Simulation summary

Calculations on AgCuHgGeSe4 (space group I-4) with DFT-LDA (remark: doubtful: it includes the strain energy of another functional's geometry) yield a formation energy of -0.13 eV per atom.

Calculations on TiNb2Sn (space group P42/mmc) with BEEF-vdW yield a formation energy of -0.18 eV per atom.

With DFT-LDA, we obtain for InGa5As6 (space group P3m1) (remark: doubtful: it includes the strain energy of another functional's geometry) a formation energy of -0.27 eV per atom.

Calculations on AgPSnS4 (space group Imma) with DFT (PBEsol) yield a formation energy of -0.20 eV per atom.

With r2SCAN meta-GGA, we obtain for GaSeS (space group Pmna) a formation energy of -0.58 eV per atom.

Calculations on PdZn3 (space group Cmcm) with r2SCAN meta-GGA yield a formation energy of -0.31 eV per atom.

With MACE-MPA-0 (machine-learned potential), we obtain for CuInSiS4 (space group I-4) a formation energy of -0.57 eV per atom.

Calculations on orpiment (arsenic trisulfide) with DFT-LDA (remark: doubtful: it relaxed to a cell whose proportions differ from the given one's by over 8%) yield a formation energy of -0.22 eV per atom. In experiments on As2S3 (P21/c), the formation enthalpy is -85.8 kJ/mol, or -0.178 eV/atom (α, orpiment, 298.15 K).

With r²SCAN+D3(BJ), we obtain for ordered VS0.5SeTe0.5 (space group P3m1) a formation energy of -0.80 eV per atom.

With r²SCAN+D3(BJ)-ATM, we obtain for Ga3BP4 (space group R3m) (remark: doubtful: it includes the strain energy of another functional's geometry) a formation energy of -0.33 eV per atom.

Calculations on YTiNb2Ge2 (space group P4mm) with SCAN yield a formation energy of -0.60 eV per atom.

With HSE06+D3(BJ), we obtain for HfZrSnS6 (space group Cm) a formation energy of -1.42 eV per atom.

With DFT (PBEsol), we obtain for cadmium metatantalate (space group C2/m) a formation energy of -2.51 eV per atom.

Calculations on ordered PdSe0.5S1.5 (space group P-3m1) with PET-OMat-S (machine-learned potential) (remark: doubtful: it includes the strain energy of another functional's geometry) yield a formation energy of -0.20 eV per atom.

Calculations on TiPtCu2 (space group I4/mmm) with SCAN (remark: doubtful: it includes the strain energy of another functional's geometry) yield a formation energy of -0.56 eV per atom.

With r²SCAN+rVV10, we obtain for ZrCoZn (space group Cmcm) a formation energy of -0.31 eV per atom.

With rMS-RPBEl, we obtain for CuAl2-type In2Cu a formation energy of -0.02 eV per atom.

Calculations on NbPt2S6 (space group C2/m) with optB88-vdW (remark: doubtful: it includes the strain energy of another functional's geometry) yield a formation energy of -0.64 eV per atom.

With DFT-LDA, we obtain for magnesium cyanamide (space group R-3m) a formation energy of -0.84 eV per atom. In experiments on it, the formation enthalpy is -61 kcal/mol (298 K).

Calculations on BeHgMg2Se4 (space group R3m) with r2SCAN meta-GGA yield a formation energy of -0.95 eV per atom.

With HSE06 hybrid DFT, we obtain for CsK2Ac3Te6 (space group C2/m) a formation energy of -1.71 eV per atom.

Calculations on Cs2LiRhF6 (space group P-3m1) with TM yield a formation energy of -2.52 eV per atom.

Calculations on Y2Sc2As3S (space group Cmmm) with r²SCAN+rVV10 (remark: doubtful: it includes the strain energy of another functional's geometry) yield a formation energy of -1.85 eV per atom.

Calculations on Ti2RhPtSi2 (space group P-6m2) with DFT-LDA yield a formation energy of -0.93 eV per atom.

With PET-MAD-S 1.6 (machine-learned potential), we obtain for ordered Mg0.5Hg0.5Te0.25Se0.75 (space group Fmm2) a formation energy of -0.79 eV per atom.

With HSE06 hybrid DFT, we obtain for K2CdSiS4 (space group I-42m) a formation energy of -1.08 eV per atom.

With BEEF-vdW, we obtain for MoPdSe4 (space group P21/c) a formation energy of -0.22 eV per atom.

With GAM, we obtain for ordered Sn0.5Ge0.5O2 (space group I41md) (remark: doubtful: it includes the strain energy of another functional's geometry) a formation energy of -1.43 eV per atom.

With MACE-MPA-0 (machine-learned potential), we obtain for KBaBiI6 (space group P312) a formation energy of -1.29 eV per atom.

With rVV10, we obtain for CaIrB (space group P-6m2) a formation energy of -0.56 eV per atom.

With r2SCAN meta-GGA, we obtain for CsZnScF6 (space group P312) a formation energy of -3.45 eV per atom.

Calculations on ordered In0.5Ga0.25Al0.25Sb (space group P-4m2) with DFT-LDA yield a formation energy of -0.09 eV per atom.